Computed values

DFT-HSE06 gives carbon at an interstitial site in Si-I (charge +1, spin 1/2, about C2v symmetry, nucleus: Si with 1 C at 1.85 Å and 3 Si at 2.34 to 2.45 Å, 1.85 Å from the atom with the most spin, mean of 2 alike) a net unpaired spin inside the atomic Voronoi polyhedron of 0.011 electrons, a net s-electron spin within the atom's projector augmented-wave sphere of -0.004 electrons, an integrated p spin density inside the atomic PAW sphere of -0.009 electrons and an atomic d spin population ρ$_{d}$ (PAW sphere) of 0.011 electrons.
PBEsol on HSE06 geometries gives a germanium–hydrogen defect pair ($\mathrm{Ge_{Si}}$–$\mathrm{H_{i}}$) in beta-Si$_{3}$N$_{4}$ (P6$_{3}$/m) (charge 0, spin 1/2, about Cs symmetry, nucleus: Si with 4 N at 1.71 to 1.74 Å, 2.91 Å from the atom with the most spin, mean of 2 alike) (remark: this charge is never the stable one) a net unpaired spin inside the atomic Voronoi polyhedron of 0.003 electrons.
DFT-HSE06 gives a carbon vacancy defect in 4H-SiC (4H polytype, charge +1, spin 1/2, on the quasi-cubic site of C, about Cs symmetry, nucleus: Si with 3 C at 1.86 to 1.90 Å, 3.24 Å from the atom with the most spin, mean of 2 alike) a net unpaired spin inside the atomic Voronoi polyhedron of 0.145 electrons, a net s-electron spin within the atom's projector augmented-wave sphere of 0.013 electrons, an integrated p spin density inside the atomic PAW sphere of 0.044 electrons and an atomic d spin population ρ$_{d}$ (PAW sphere) of 0.006 electrons.
DFT-HSE06 predicts that a fluorine–vacancy defect pair ($\mathrm{F_{O}}$–$\mathrm{Vac_{Ga}}$) in monoclinic Ga$_{2}$O$_{3}$ (charge +1, spin 3/2, on the Ga site with 4 O at a mean 1.84 Å and the O site with 3 Ga at a mean 1.91 Å, about Cs symmetry, nucleus: F with 2 Ga at 1.96 Å, part of the defect, 3.06 Å from the atom with the most spin) (remark: the ground state is unsure) has a net unpaired spin inside the atomic Voronoi polyhedron of 0.003 electrons and an integrated p spin density inside the atomic PAW sphere of 0.003 electrons.
DD-PBE0 on HSE06 geometries predicts that interstitial Li in monoclinic HfO2 (P21/c) (charge 0, spin 1/2, about C1 symmetry, nucleus: Hf with 7 O at 2.03 to 2.25 Å, 3.65 Å from the atom with the most spin) (remark: this charge is never the stable one) has a net unpaired spin inside the atomic Voronoi polyhedron of 0.008 electrons.
DFT-HSE06 gives an aluminum–aluminum defect pair ($\mathrm{Al_{Si}}$–$\mathrm{Al_{Si}}$) in α-quartz SiO$_{2}$ (charge -1, spin 1/2, about C1 symmetry, nucleus: Si with 4 O at 1.58 to 1.62 Å, 3.92 Å from the atom with the most spin) a net unpaired spin inside the atomic Voronoi polyhedron of 0.001 electrons and an atomic d spin population ρ$_{d}$ (PAW sphere) of 0.001 electrons.
DD-PBE0 on HSE06 geometries gives a nitrogen-on-oxygen antisite defect in Si$_{2}$N$_{2}$O (Cmc2$_{1}$) (charge 0, spin 1/2, about Cs symmetry, nucleus: Si with 1 O at 1.62 Å and 3 N at 1.72 Å, 4.17 Å from the atom with the most spin, mean of 2 alike) a net unpaired spin inside the atomic Voronoi polyhedron of 0.003 electrons.
r2SCAN on HSE06 geometries predicts that a divacancy (V2) ($\mathrm{Vac_{Ge}}$–$\mathrm{Vac_{Ge}}$) in diamond-cubic Ge (at the measured lattice, charge -1, spin 1/2, about Cs symmetry, nucleus: Ge with 4 Ge at 2.45 to 2.50 Å, 2.5 Å from the atom with the most spin, mean of 2 alike, the higher in isotropic coupling's size of 2 such) (remark: this charge is never the stable one; may be spin-contaminated) has a net unpaired spin inside the atomic Voronoi polyhedron of 0.050 electrons.
r2SCAN on HSE06 geometries gives C on O's site next to N on O's site in α-Al2O3 (R-3c) (charge +2, spin 1/2, about C1 symmetry, nucleus: C with 1 N at 1.41 Å, 1 O at 1.49 Å and 3 Al at 2.14 to 2.26 Å, part of the defect and with the most spin) a net unpaired spin inside the atomic Voronoi polyhedron of 0.546 electrons.
r2SCAN on HSE06 geometries gives a nitrogen–tin defect pair ($\mathrm{N_{O}}$–$\mathrm{Sn_{Ga}}$) in ZnGaInO$_{4}$ (P2/m) (Ga and Zn ordered in rows, charge +1, spin 1/2, on the O site with 2 Ga and 2 Zn at a mean 2.03 Å, about C1 symmetry, nucleus: Zn with 4 O at 1.93 to 2.04 Å, 2.52 Å from the atom with the most spin) a net unpaired spin inside the atomic Voronoi polyhedron of 0.021 electrons.
r2SCAN on HSE06 geometries gives an oxygen vacancy defect in ordered Hf$_{0.5}$Zr$_{0.5}$O$_{2}$ (Pc) (polar orthorhombic phase, Hf and Zr in alternate (001) planes, charge -1, spin 1/2, on the O site with 2 Hf and 2 Zr at a mean 2.19 Å, about C1 symmetry, nucleus: Hf with 7 O at 2.04 to 2.23 Å, 3.93 Å from the atom with the most spin) a net unpaired spin inside the atomic Voronoi polyhedron of 0.005 electrons.
DFT-HSE06 gives a vacancy of Ga in zinc-blende GaP (F-43m) (charge -1, spin 1, about C3v symmetry, nucleus: Ga with 4 P at 2.36 to 2.39 Å, 2.36 Å from the atom with the most spin, mean of 6 alike) a net unpaired spin inside the atomic Voronoi polyhedron of 0.017 electrons, a net s-electron spin within the atom's projector augmented-wave sphere of -0.001 electrons, an integrated p spin density inside the atomic PAW sphere of 0.007 electrons and an atomic d spin population ρ$_{d}$ (PAW sphere) of 0.009 electrons.
r2SCAN on HSE06 geometries gives indium-site iron in bixbyite In$_{2}$O$_{3}$ (Ia-3) (charge 0, spin 5/2, on the In site with 6 O at a mean 2.19 Å, about C2 symmetry, nucleus: In with 6 O at 2.13 to 2.24 Å, 3.83 Å from the atom with the most spin, mean of 2 alike) a net unpaired spin inside the atomic Voronoi polyhedron of 0.004 electrons.
r2SCAN on HSE06 geometries predicts that tin-site titanium in rutile SnO$_{2}$ (charge +1, spin 1/2, about C2v symmetry, nucleus: Sn with 6 O at 2.06 to 2.09 Å, 4.2 Å from the atom with the most spin, mean of 4 alike) has a net unpaired spin inside the atomic Voronoi polyhedron of -0.001 electrons.